Q: What does optB88-vdW//rev-vdW-DF2 give for conversion of the ring substituent CH(CH3)2 to C(CH3)2 in adsorbed cyclo[C(CH(CH3)2)CH(O)CHC(CH2)CHCH], with release of H* onto Ru(0001) (remark: the same calculation in rev-vdW-DF2 missed its lab check)?
A: The forward barrier Ea,fwd, referenced to the adsorbed reactant is 0.82 eV.

Task: estimate the r²SCAN+rVV10//rev-vdW-DF2 result for the loss of one H atom from adsorbed CH3N to the Mo(321) surface, leaving CH2N* and H* (remark: the same calculation in rev-vdW-DF2 missed its lab check).
Answer: forward barrier Ea,fwd, referenced to the adsorbed reactant 0.48 eV